Simulation summary

| Crystal | Symmetry | System | Method | Result |
|---|---|---|---|---|
| LiNbO3-type ZnTiO3 | R3c | temperature: 300 | Boltzmann equation in r²SCAN | average lattice thermal conductivity at 300 K (r2SCAN) 5.24 W/(m·K) |
| Cu4TiS4 | P-43m | temperature: 300 | Boltzmann equation in r²SCAN | average lattice thermal conductivity at 300 K (r2SCAN) 4.2 W/(m·K); minimum principal component of κ_ph(300 K) from the BTE at the r²SCAN level 4.23 W/(m·K); lattice thermal conductivity anisotropy ratio κ_max/κ_min at 300 K (BTE, r2SCAN) 1.00; mean relative phonon linewidth at 300 K (BTE, r2SCAN) 4.6 %; relative coherence contribution to the lattice thermal conductivity at 300 K (BTE, r2SCAN) 4 % |